Computed values

Within DFT (r2SCAN), Rh5Gd in P6/mmm is found to have an elastic constant C11 of 291 GPa, an elastic constant C12 of 143 GPa, an elastic constant C13 of 130 GPa, an elastic constant C33 of 385 GPa and an elastic constant C44 of 75.6 GPa.

BaFePO4F2 in P2_1/c was studied in r²SCAN+U, where its elastic constant C46 equals -12.3 GPa.

CoNiCuS4 in Imma was studied in DFT (r2SCAN), where its elastic constant C44 equals 55.1 GPa, its elastic constant C55 equals 53.0 GPa and its elastic constant C66 equals 49.1 GPa.

PtPdLa2 in P2_1/m was studied in DFT (r2SCAN), where its elastic constant C44 equals 26.0 GPa, its elastic constant C55 equals 18.0 GPa, its elastic constant C66 equals 30.8 GPa, its elastic constant C15 equals 1.6 GPa, its elastic constant C25 equals 3.0 GPa and its elastic constant C35 equals -3.5 GPa.

Sn2PtCa2 in C2/m was studied in DFT (r2SCAN), where its elastic constant C46 equals 3.9 GPa.

Within DFT (r2SCAN), TiAs2-type HfSb2 is found to have an elastic constant C44 of 60.1 GPa, an elastic constant C55 of 64.2 GPa and an elastic constant C66 of 52.6 GPa.

TaTi4C5 in I4/m was studied in DFT (r2SCAN), where its elastic constant C11 equals 566 GPa, its elastic constant C12 equals 137 GPa, its elastic constant C13 equals 132 GPa, its elastic constant C33 equals 579 GPa, its elastic constant C44 equals 206 GPa and its elastic constant C66 equals 210 GPa.

Within DFT (r2SCAN), Mg2Ba13 in P-1 is found to have an elastic constant C24 of -0.8 GPa, an elastic constant C25 of 1.0 GPa, an elastic constant C26 of -1.3 GPa, an elastic constant C34 of 0.9 GPa, an elastic constant C35 of -1.8 GPa and an elastic constant C36 of 0.2 GPa.

Within r²SCAN+U, K2VF5 in Immm is found to have an elastic constant C11 of 132 GPa, an elastic constant C12 of 39.7 GPa, an elastic constant C13 of 21.3 GPa, an elastic constant C22 of 63.7 GPa, an elastic constant C23 of 16.5 GPa and an elastic constant C33 of 56.6 GPa.

Within r²SCAN+rVV10, VSrTlS4 in P2_1/m is found to have an elastic constant C11 of 39.9 GPa, an elastic constant C12 of 14.9 GPa, an elastic constant C13 of 21.8 GPa, an elastic constant C22 of 49.6 GPa, an elastic constant C23 of 15.1 GPa and an elastic constant C33 of 42.4 GPa.

Within DFT (r2SCAN), AuTi3CN in P-3m1 is found to have an elastic constant C11 of 367 GPa, an elastic constant C12 of 114 GPa, an elastic constant C13 of 124 GPa, an elastic constant C33 of 354 GPa, an elastic constant C44 of 76.4 GPa and an elastic constant C14 of -4.5 GPa.

Sm3NaSiS7 in P6_3 was studied in DFT (r2SCAN), where its elastic constant C11 equals 119 GPa, its elastic constant C12 equals 38.5 GPa, its elastic constant C13 equals 54.7 GPa, its elastic constant C33 equals 108 GPa and its elastic constant C44 equals 43.8 GPa.